First-principles data

When As2CaFeLi (P2/m) is calculated with r²SCAN, the largest atomic moment is 3.26 μB, the magnetisation is 0.00 T and the lead of parallel spins over the best other order is -336 meV per magnetic atom. When TiTc2Ge (Fm-3m) is calculated with r²SCAN, the largest atomic moment is 0.11 μB, the magnetisation is 0.04 T and the size of the spin polarisation at Fermi level is 5 %. We ran r2SCAN+rVV10 on Ca5InSb2 (I4/mcm) and found that its largest atomic moment is 0.11 μB, its magnetisation is 0.02 T, its size of the spin polarisation at Fermi level is 81 % and its lead of parallel spins over the best other order is 37.1 meV per magnetic atom. We ran r²SCAN on Nb2PtAl (F-43m) and found that its largest atomic moment is 0.46 μB, its magnetisation is 0.16 T, its size of the spin polarisation at Fermi level is 76 % and its lead of parallel spins over the best other order is 23.5 meV per magnetic atom. We ran r²SCAN on Ba3N4 (C2) and found that its largest atomic moment is 0.02 μB, its magnetisation is 0.02 T and its size of the spin polarisation at Fermi level is 0.0 %. When LiRh4Y (R-3m) is calculated with r²SCAN (remark: the magnetic order is undecided), the largest atomic moment is 0.10 μB, the magnetisation is 0.01 T, the size of the spin polarisation at Fermi level is 21 % and the lead of parallel spins over the best other order is 1 meV per magnetic atom. We ran r²SCAN on AlLiTi2Zn2 (P4/mmm) and found that its largest atomic moment is 0.77 μB, its magnetisation is 0.00 T, its size of the spin polarisation at Fermi level is 0.0 % and its lead of parallel spins over the best other order is -10 meV per magnetic atom. We ran r²SCAN on MnMo (Pm-3m) and found that its largest atomic moment is 2.74 μB, its magnetisation is 0.58 T and its size of the spin polarisation at Fermi level is 49 %. We ran r²SCAN on Co3HSn3 (P-6m2) (remark: the magnetic order is undecided) and found that its largest atomic moment is 0.19 μB, its magnetisation is 0.00 T, its size of the spin polarisation at Fermi level is 0.0 % and its lead of parallel spins over the best other order is -2.2 meV per magnetic atom. We ran r²SCAN on Ba2Fe2LiN3 (C2/c) and found that its largest atomic moment is 2.48 μB, its magnetisation is 0.00 T and its lead of parallel spins over the best other order is -432 meV per magnetic atom. When Co2H (Pn-3m) is calculated with r²SCAN, the largest atomic moment is 1.49 μB, the magnetisation is 1.45 T, the size of the spin polarisation at Fermi level is 84 % and the lead of parallel spins over the best other order is 130 meV per magnetic atom. When AlMnSi (Fdd2) is calculated with r²SCAN, the largest atomic moment is 1.69 μB, the magnetisation is 0.00 T and the lead of parallel spins over the best other order is -247 meV per magnetic atom. When Be23Hf6 (Fm-3m) is calculated with r²SCAN (remark: the magnetic order is undecided), the largest atomic moment is 0.09 μB, the magnetisation is 0.05 T, the size of the spin polarisation at Fermi level is 37 % and the lead of parallel spins over the best other order is 3 meV per magnetic atom. When CaCrN2 (I-42d) is calculated with r²SCAN, the largest atomic moment is 1.67 μB, the magnetisation is 0.45 T and the lead of parallel spins over the best other order is 50 meV per magnetic atom. We ran r²SCAN on H6LaOs (P-1) and found that its largest atomic moment is 0.29 μB, its magnetisation is 0.00 T and its lead of parallel spins over the best other order is -9 meV per magnetic atom. When Fe3Mo2S3 (Imm2) is calculated with r²SCAN (remark: the magnetic order is undecided), the largest atomic moment is 1.03 μB, the magnetisation is 0.04 T, the size of the spin polarisation at Fermi level is 48 % and the lead of parallel spins over the best other order is 0.0 meV per magnetic atom. When Al2FeRu (I4/mmm) is calculated with r²SCAN, the largest atomic moment is 1.84 μB, the magnetisation is 0.00 T, the size of the spin polarisation at Fermi level is 0.0 % and the lead of parallel spins over the best other order is -50.5 meV per magnetic atom. We ran r²SCAN on C2MnRe4 (P-3m1) and found that its largest atomic moment is 3.55 μB, its magnetisation is 0.00 T, its size of the spin polarisation at Fermi level is 0.0 % and its lead of parallel spins over the best other order is -88 meV per magnetic atom. When lutetium monotelluride (LuTe) (P-6m2) is calculated with r²SCAN (remark: the magnetic order is undecided), the largest atomic moment is 0.28 μB, the magnetisation is 0.17 T, the size of the spin polarisation at Fermi level is 32 % and the lead of parallel spins over the best other order is 0.5 meV per magnetic atom. We ran r²SCAN on La3Si3Y2 (P63/mcm) and found that its largest atomic moment is 0.20 μB, its magnetisation is 0.12 T, its size of the spin polarisation at Fermi level is 17 % and its lead of parallel spins over the best other order is 16 meV per magnetic atom. We ran r²SCAN on Nb3S5Sc (P1) and found that its largest atomic moment is 0.25 μB and its magnetisation is 0.00 T. We ran r2SCAN+rVV10 on CaCuSi (P63/mmc) and found that its largest atomic moment is 0.05 μB, its magnetisation is 0.04 T and its size of the spin polarisation at Fermi level is 49 %. We ran r2SCAN+rVV10 on CoCuSc2 (P4/mmm) (remark: the magnetic order is undecided) and found that its largest atomic moment is 1.30 μB, its magnetisation is 0.00 T, its size of the spin polarisation at Fermi level is 0.0 % and its lead of parallel spins over the best other order is -3.8 meV per magnetic atom. We ran r²SCAN on MoZn9 (R3m) (remark: the magnetic order is undecided) and found that its largest atomic moment is 0.47 μB, its magnetisation is 0.04 T, its size of the spin polarisation at Fermi level is 9 % and its lead of parallel spins over the best other order is 4.6 meV per magnetic atom.